Pt2TbGe [#62] / DFT-PBE / bulk modulus: 135 GPa
InAcTl2Te4 [#121] / r2SCAN+rVV10 / bulk modulus: 30 GPa
CeMgF6 [P21/c] / r2SCAN+U / bulk modulus: 8 GPa
SrPdB2O5 [P1] / DFT (r2SCAN) / bulk modulus: 53 GPa
Cd2Y [#164] / DFT (r2SCAN) / bulk modulus: 62 GPa
AlZnTa [#74] / DFT (r2SCAN) / bulk modulus: 169 GPa
Mo3BaSe3 [#176] / DFT (r2SCAN) / bulk modulus: 60 GPa
In4Rh2Gd3 [#189] / DFT (r2SCAN) / bulk modulus: 85 GPa
InPdTb [#189] / DFT-PBE / bulk modulus: 86 GPa
Ga2Au5V [#26] / DFT (r2SCAN) / bulk modulus: 112 GPa
AlZnAu2La2 [#26], non-spin-polarized / DFT (r2SCAN) / bulk modulus: 73 GPa
ScGdS3 [#62] / r2SCAN+rVV10 / bulk modulus: 83 GPa